First-principles data

rhombohedral Ag₂Si (R3̄m) was studied in HSE06 hybrid DFT, where its compression modulus equals 86 GPa.